Simulation summary

rev-vdW-DF2 gives NH2 adsorbed on Ru(0001) precovered with 1.3 chd per nm² (1.59 nm² cell, chd: 1,3-cyclohexadiene) (remark: the search may have missed a lower arrangement of the layer) a minimum bond length from adsorbed-species nitrogen to surface ruthenium of 2.12 Å and a N–H bond length in the adsorbate of 1.02 Å.